Crystal; Symmetry; System; Method; Result
orthorhombic TaPtAl2; Pmc21; uniaxial strain ε = -1% along [001]; PBEsol; "DOS near EF (about ±0.2 eV) 0.500 states/eV per atom; strain energy per atom 0.639 meV atom⁻¹; σ (uniaxial, tension positive) -1.367 GPa"
cubic BaSrFeBiSe6; F-43m; external pressure of 1.5 GPa; PBE; "unit-cell edge length a 10.35 Å; theoretical density 5.778 g/cc; nearest-neighbor distance averaged over all atoms 2.695 Å; shortest center-to-vertex distance in the Bi coordination polyhedron 2.765 Å; longest Bi bond length in the first coordination shell 2.765 Å; ΔV/V0 -3.310 %"
orthorhombic Nd2Mn2SiS8; Cmcm; -; PBE; "unit-cell edge length a 20.26 Å; b-axis lattice constant 5.472 Å; c-axis lattice parameter 9.809 Å"
trigonal WMoS3Se; P3m1; ε_biax = -3% in the (0001) plane; MACE-MPA-0+D3(BJ) (machine-learned potential); "strain energy per atom 33.80 meV atom⁻¹; mean in-plane stress σ∥ (positive = tensile) -10.46 GPa"
MnPdPt3Ni3; P4mm; -; r2SCAN; magnetic moment 0.88 μ_B/atom
cubic Mg2AlTaO6; Fm-3m; -; MACE-MPA-0 (machine-learned potential); E_form -2.65 eV per atom
Cd3S2Se; P3m1; -; r2SCAN; E_form -0.80 eV per atom
rhombohedral Al4C2Ge; R3m; external pressure of 12 GPa; LDA; DOS near EF (about ±0.2 eV) 0.364 states/eV per atom